Simulation summary

A Zn atom (bonded to 4 O; 3.42 Å from the defect) at interstitial H (charge -1; as H on metal; nearest metals Zn at 1.6 Å, In at 2.0 Å, Ga at 2.9 Å, Ga at 3.1 Å and In at 3.3 Å) in InGaZnO4 (amorphous, low density, 5.24 g/cm³) was studied in LAK on r2SCAN geometries (remark: such values missed their lab check; a learned potential made the glass; usually not the lowest form at this charge), where its ⁶⁷Zn C_Q equals 18.5 MHz.